[LDA] wurtzite GeC, ε_biax = -1.5% in the (0001) plane: calculated smallest direct gap = 3.509 eV
[PBEsol] PbMgS2 (space group P3m1): calculated smallest direct gap = 1.548 eV
[HSE06] Hf2GeSiO8 (space group I-4): calculated smallest direct gap = 6.617 eV
[HSE06] Cu4KRbCl4I2 (space group Pm): calculated smallest direct gap = 3.457 eV
[r2SCAN+D3(BJ)] ZrSeTe (space group C2/m), uniaxially strained by +1.6% along [010], zero transverse strain (remark: doubtful: the gap is so narrow that the bands may be crossed or inverted): calculated smallest direct gap = 0.402 eV
[vdW-DF-cx] C10H16N2O2 (space group P-1), under 0.5 GPa pressure: calculated smallest direct gap = 2.877 eV
[rSCAN] LiBSe2 (space group I-42d), under uniaxial strain of -0.5% in the [001] direction: calculated smallest direct gap = 2.376 eV
[HSE06] In4AlP4Sb (space group Imm2), on the lattice of In4AlAs4Sb: calculated smallest direct gap = 0.605 eV
[TASK] KZnCoH6 (space group P312), at 5 GPa: calculated smallest direct gap = 2.493 eV
[TASK] PbMgSSe (space group R3m), at 2 GPa: calculated smallest direct gap = 2.147 eV
[GLLB-SC] Ga6PAs5 (space group C2), under uniaxial strain of +2% in the [100] direction: calculated smallest direct gap = 1.032 eV
[DD-RSH-CAM] PbRhTiLi (space group F-43m), lattice fixed to that of LiZrRhPb: calculated smallest direct gap = 1.688 eV
[HSE06] Ti2ZnSrN4 (space group P4mm): calculated smallest direct gap = 1.375 eV
[PBEsol0] Cu4Pb4TeSSe4 (space group P-1): calculated smallest direct gap = 1.391 eV
[MN12-SX] In2Ga2STe3 (space group P3m1): calculated smallest direct gap = 0.768 eV
[r2SCAN] UPdCu4 (space group F-43m): calculated smallest direct gap = 0.331 eV
[HISS] C4H9NO4Se (space group Pc), under 4 GPa pressure: calculated smallest direct gap = 5.586 eV, hole mass (harmonic mean over directions) = 1.430 m_e
[PBEsol] Pb7SSe4Te2 (space group R-3m), under uniaxial strain of +1.6% in the [11-20] direction: calculated smallest direct gap = 0.328 eV
[r2SCAN50] PbHgSe2 (space group P-4m2), lattice fixed to that of CdHgSe2: calculated smallest direct gap = 3.028 eV
[HLE16] Bi4Pb4Sr3BaS2 (space group Amm2): calculated smallest direct gap = 0.560 eV
[HSE06] Cu2BaO2 (space group I41/amd), ε_biax = +3% in the (001) plane: calculated smallest direct gap = 2.432 eV
[DD-r2SCANH] TaBiSr2O6 (space group Fm-3m): calculated smallest direct gap = 3.890 eV
[HSE12] Bi7SbTe12 (space group Pm): calculated smallest direct gap = 1.120 eV
[GLLB-SC] InB3N2P2, two-dimensional structure: calculated smallest direct gap = 2.398 eV